Computed values

## vanadium aluminum carbide [#194], osmium diffusing by the vacancy mechanism, substituting for Al, as a complex with a vacant Al site
RPBE on r2SCAN geometries results
remark: the same calculation in r2SCAN missed its lab check
activation energy of diffusion at a fixed vacancy concentration: 1.27 eV